BaSr3Ag4As2Sb2 (space group Cm); PBEsol; formation energy -0.8 eV per atom
BaCaGa (space group #129); MACE-MPA-0 (machine-learned potential); formation energy -0.3 eV per atom
HfTi3Al2 (space group #164); SOGGA; formation energy -0.3 eV per atom
Pt4Ag (space group #166); vdW-DF-C09 (remark: doubtful: it includes the strain energy of another functional's geometry); formation energy 0.0 eV per atom